DFT results

Q: What does PBEsol + Landauer transport give for the fcc Cu(111) – a-TiN – fcc Cu(111) junction, a-TiN melt-quenched and about 5 Å thick (lowest total energy of 3 small trial structures, bottom layer first, close-packed directions parallel, both leads aligned with one another) (remark: the same calculation in r2SCAN missed its lab check on sharp joins of pure metals; a learned potential made the glass; the film has reacted with the leads)?
A: The ASR (area-specific resistance) is 2.23 fΩ m², the mean electron reflection probability is 71.3 % and the area-normalised Landauer conductance, G/A is 0.3200 ×10¹⁵ S/m².

Q: What does harmonic transition-state theory on optB88-vdW//rev-vdW-DF2 give for the reaction HCOOH* → COOH* + H* on Mo(110) precovered with 2.3 (Cp) per nm² (1.75 nm² cell) (remark: the same calculation in rev-vdW-DF2 missed its lab check on clean surfaces' barriers; any barrier to entering the layer is left out)?
A: The log10 of the reactive sticking coefficient at 300 °C, neglecting site blocking by the layer is 0.0.

Q: What does r2SCAN + Kubo-Greenwood on PBEsol geometries give for randomly located aluminum vacancy defects (V_Al) in tetragonal Al3Ti in I4/mmm (D0_22 phase, defects on 4% of Al sites, or 3.1 per 100 total sites, no lattice vibrations, isotropic average) (remark: not checked against measurements)?
A: The residual resistivity ρ0 is 68.6 micro-ohm cm and the residual resistivity per unit defect concentration is 22 μΩ cm per % of sites.

Q: What does r2SCAN-D4/SMD//B3LYP-D4 give for the scission of the Si-N bond of Si(NH2)3-N(SiH3)2 (a Si3N4 model cluster) by NH2O⁻ in aqueous solution (explicit solvation by 3 further H2O, 1 mol dm⁻³ etchant, by an associative mechanism) (remark: this method missed its lab check; ωB97M-V's Si-N barriers are far below those from measured etch rates)?
A: The Gibbs energy of activation at 25 °C taken as the largest increase from the reactants or any preceding minimum is 89.8 kJ mol⁻¹ and the log₁₀(k_TST/s⁻¹) per bond (25 °C, [etchant] = 1 M) is -2.9.